Computed values

MgHg2Te3 (space group I-4m2, #119) was studied in PBEsol (remark: doubtful: the gap is so narrow that the bands may be inverted), where its mean electron mass equals 0.02 electron masses. Within r²SCAN+D3(BJ), Hf2ZrSTeSe4 (space group Cm, #8) is found to have a density of 6.572 g/cm³, a mean distance to the nearest neighbour of 2.642 Å, a lattice constant a of 19.61 Å, a lattice constant b of 3.772 Å, a lattice constant c of 6.313 Å and a β of the conventional cell of 90.74 °. Within MACE-MPA-0 (machine-learned potential), the Ag3SnP7 (010) surface (space group P2_1/m, #11) (5.5-Å-thick slab) is found to have a surface energy of 0.52 J/m². Within PBE, Fe2Co3 (space group I4/mmm, #139) is found to have a density of 8.429 g/cm³, a mean distance to the nearest neighbour of 2.431 Å, a lattice constant a of 2.833 Å, a lattice constant c of 14.16 Å and a mean distance from Co to its 12 nearest neighbours of 2.581 Å. Within PBEsol, the RuCuAl4 (101) surface (space group P4/mmm, #123) (6.7-Å-thick slab) is found to have a surface energy of 1.39 J/m². Within PET-OMat-S+D3(BJ) (machine-learned potential), InAlS3 (space group Cm, #8) is found to have a lowest optical phonon at the zone centre (negative if imaginary) of 49.30 cm⁻¹. Within LDA, NiAs-type NiBi is found to have a density of states within about 0.2 eV of the Fermi level of 0.651 states/eV per atom. FeB-type ZrSi was studied in PBE, where its density of states within about 0.2 eV of the Fermi level equals 0.265 states/eV per atom.